DFT results

r²SCAN gives In3Al3P5Sb in P3m1 a calculated band-gap energy of 0.00 eV.